amorphous InGaZnO₄ surface at a coverage of 6.9 OH per nm², O atom (in C2H7O3Sn; bonded to H and Sn) of the adsorbed product of the step O-Sn(OMe)3* + H2O → O-Sn(OH)(OMe)2* + MeOH (earlier: Sn(OMe)4 monomer binds at O-H and loses OMe as MeOH), coverage 0.86 per nm²; PBEsol ΔSCF on r2SCAN+rVV10 geometries (remark: its lab check passed, but had no case like this; one small patch, and a learned potential made the glass; the surface is metastable, as it has a lower form; the product may have lower forms); BE(O 1s) relative to E_vac of the surface prior to adsorption (single-line experimental calibration) 536.72 eV; binding energy offset of the oxygen 1s photoemission peak from the substrate's own peak 2.08 eV
amorphous In-Ga-Zn oxide (In:Ga:Zn = 4:2:3), In atom (bonded to 5 O; 3.83 Å from the defect) at interstitial H (charge -1; as a hydroxyl; nearest metals Zn at 2.4 Å, In at 2.7 Å, In at 2.8 Å, In at 2.8 Å and Ga at 3.4 Å); HSE06 on r2SCAN geometries (remark: such values missed their lab check, which had only other elements; a learned potential made the glass; it may ionize in a larger cell; metals trap two of the electrons, and in HSE06 such forms are almost never as stable as charge +1; includes a lasting rearrangement of the glass); quadrupole coupling constant C_Q of ¹¹⁵In 179 MHz
a-Si₃N₄ surface at coverages of 4.3 nm⁻² for NH₂ and 4.3 nm⁻² for NH, etch step (*N)2(*NH)Si(NH2) + HF(g) + H2O(g) → (*N)(*NH)SiF(NH2) + *NH + H2O(g) (HF breaking the Si-N back bond (to *N), with H2O as the proton's relay), at the Si that starts bonded to N at 1.71, N at 1.71, N at 1.81 and N at 1.85 Å, whose 1.81 Å bond breaks, 1.16 nm² cell; RPBE//r2SCAN+rVV10 (remark: r2SCAN+rVV10 missed its lab check on barriers; a lower path may exist; its edge-sharing tetrahedra may be unusually reactive; one patch of a glass that a learned potential made; one site of one small amorphous model; the surface is metastable, as it has a lower form); activation barrier relative to the adsorbed reactants 1.55 eV; transition state energy ETS referenced to the free reactants 0.53 eV; energy barrier for the back reaction from the adsorbed product complex 1.22 eV
cubic GaAs, tantalum interstitial (Taᵢ), charge +1, spin 1, about C3v symmetry, nucleus: Ga with 4 As at 2.44 to 2.45 Å, 4.7 Å from the atom with the most spin, mean of 6 alike; DD-PBE0 on HSE06 geometries; spin density integrated over the atom's Voronoi cell 0.008 electrons
AlOs [Pm-3m], gallium diffusion by exchange with a vacancy, on Os's site, paired with a vacancy of Os; RPBE on r2SCAN geometries (remark: not checked against measurements; an upper bound; activation energies built on it missed their lab check); barrier to long-range 3D migration 2.92 eV; highest saddle-point energy for solute jumps, relative to the most stable solute–vacancy pair 2.20 eV
2L WSSe (SeWS–SWSe, AbA BcB stacking), under a vertical pressure of 1 GPa, sites lettered from the bottom, anions in capitals; DFT-LDA (remark: not checked against measurements); calculated band gap 0.88 eV
TaN [P-62m], Cd migration by the vacancy mechanism, on Ta's site, paired with a vacancy of Ta; PBEsol on r2SCAN geometries (remark: not checked against measurements; may not be converged with the cell's size); solute–vacancy binding energy (positive = attractive) 0.22 eV
Nb-doped Σ3 (111)[1-10] symmetric tilt grain boundary in bcc Mo, substituting for Mo 2.9 Å from the boundary plane, one solute atom per 0.69 nm²; r²SCAN (remark: this method missed its lab check); E_seg vs. substitutional solute in bulk Mo (E_seg < 0: segregation favored) 0.09 eV